Computed values

Q: What does r2SCAN+rVV10 give for a neutral Ge atom on Si's site in Cl-terminated Si(001)-(2×1) (in-plane supercell area 2.36 nm²) (remark: this method missed its lab check)?
A: The segregation energy from layer 9 to layer 6, negative if favorable is 0.00 eV.

Q: What does r2SCAN+rVV10 give for a neutral C atom on Si's site in clean Si(001)-2×1, calculated in a cell of four dimers (A_cell = 1.18 nm²) (remark: this method missed its lab check)?
A: The segregation energy from the ninth atomic layer to the sixth atomic layer (negative if favourable) is -0.05 eV.